Calculated properties

Compound, Space group, Case, Functional, Remark, Result
La2ZnRhSe6, "P1, #1", no spin, r2SCAN+rVV10, -, cell volume per atom 24.1 Å^3/atom
Pb2BiInTeSe3, "Pmmm, #47", -, r2SCAN+rVV10, -, shear modulus μ 22 GPa; Young's modulus 58 GPa
Fe6ScGa2Ir3O18, "P-31m, #162", -, DFT-HSE06, -, calculated VBM–CBM gap 1.15 eV
Mn2Ru2Al(110) slab, "I4/mmm, #139", -, DFT-r2SCAN, -, workfunction 4.67 eV
KBaRuH6, "I-4m2, #119", -, DFT-r2SCAN, the magnetic order is undecided, maximum local magnetic moment 0.50 Bohr magnetons; μ0M 0.09 T; energy gain of the FM state over the most stable alternative spin configuration 0.0 meV per magnetic atom
La3CuO5, "P3m1, #156", -, DFT-r2SCAN, -, mass density 5.98 g/cm³; energy above the convex hull of competing phases 36 meV per atom; cohesive energy Ec 6.45 eV/atom; density of states at the Fermi level 0.13 per eV per atom
NaAgSe, P4/nmm, -, DFT-HSE06, -, calculated minimum vertical gap between the valence and conduction bands 0.94 eV
ZnAl2Si2, "Cmcm, #63", -, DFT-r2SCAN, -, cell volume per atom 17.7 Å^3/atom
Rb6Ba4Ni5Ir5O30, R-3m, -, DFT-r2SCAN, -, shear modulus μ 32 GPa; Young's modulus 86 GPa
HfZnP, "P3m1, #156", -, r2SCAN+rVV10, -, mass density 8.75 g/cm³; energy above the convex hull of competing phases 58 meV per atom; cohesive energy Ec 4.89 eV/atom; density of states at the Fermi level 0.26 per eV per atom
Na2La2TaV3O12, "C2, #5", -, DFT-r2SCAN, -, formation enthalpy -2.98 eV/atom
CuTiO2, C2/m, -, r2SCAN+U, -, calculated minimum vertical gap between the valence and conduction bands 1.27 eV